4H-SiC(0001), with one OH on each top Si atom, recoil ejection of H from the surface, kick along the outward normal to the H atom, which has 1 H-O bond to the surface and is outermost, 0.98 nm² cell at 0 K, one trajectory after a recoil of 6.218 eV; r²SCAN molecular dynamics; elevation of H relative to its starting height at an elapsed time of 1.63 fs: 0.53 Å; elevation of H relative to its starting height at an elapsed time of 3.71 fs: 1.03 Å; elevation of H relative to its starting height at an elapsed time of 8.23 fs: 1.54 Å; elevation of H relative to its starting height at an elapsed time of 16.05 fs: 2.02 Å; elevation of H relative to its starting height at an elapsed time of 23.72 fs: 2.51 Å; elevation of H relative to its starting height at an elapsed time of 32.22 fs: 3.03 Å